rev-vdW-DF2 run on W₂Ge (P4/nmm) finished: density = 15.68 g/cm³, energy above competing phases = 50 meV/atom, states at Fermi level = 0.23 per eV per atom
r2SCAN meta-GGA run on Ca2HfSiO6 (P21/c), (112) surface finished: ionization energy = 6.3 eV
r2SCAN meta-GGA run on MnTi₂O₆ (Pbcn) finished: density = 4.63 g/cm³, energy above competing phases = 26 meV/atom, cohesive energy = 6.15 eV/atom
HSE06 hybrid DFT run on ZnAl₂GeAs₄ (P222₁) finished: energy of formation = -0.4 eV/atom
HSE06 hybrid DFT run on V₅O₆ (C2/m) finished: calculated band gap = 1.3 eV
r2SCAN+rVV10 run on RaTa2Se4 (Pbcm) finished: calculated band gap = 0.5 eV
r2SCAN meta-GGA run on Hf₂V₃Si(112̄0) surface (P6₃/mmc) finished: surface energy = 2.0 J/m2
r2SCAN+rVV10 run on GdBi₇In₈S₂₄ (Cm) finished: calculated band gap = 1.6 eV
HSE06 hybrid DFT run on V₂W₃O₁₄ (R3̄m) finished: calculated band gap = 3.4 eV
r2SCAN+rVV10 run on Pt₄Br₅F₁₁ (P1) finished: net moment = 0.0 μB/atom
a hydrogen-like model (on r2SCAN's band mass) run on BaNb2O4 (Cmm2), interstitial H (remark: a hydrogen-like estimate) finished: defect's acceptor level, above the valence-band top = 0.04 eV, defect's deepest level, from the nearer band edge = 0.04 eV
r2SCAN meta-GGA run on cubic tin tungstate finished: density = 6.11 g/cm³, energy above competing phases = 28 meV/atom, cohesive energy = 5.76 eV/atom
r2SCAN meta-GGA run on Ta3In3C2 (P-3m1), (0001) surface finished: surface energy = 0.6 J/m2
r2SCAN meta-GGA run on NaSc24Sb6N21 (P-31m) finished: volume = 14 Å³/atom
r2SCAN+D4 run on LuScC (R3m) finished: energy of formation = -0.5 eV/atom
r2SCAN meta-GGA run on LaCo2Ga5 (P4/mmm) finished: largest atomic moment = 1.21 μB, magnetisation = 0.00 T, size of the spin polarisation at Fermi level = 0.00 %